DFT results

SnTaNbS6 (Cm) by SevenNet-0 (machine-learned potential) -> formation energy -0.71 eV per atom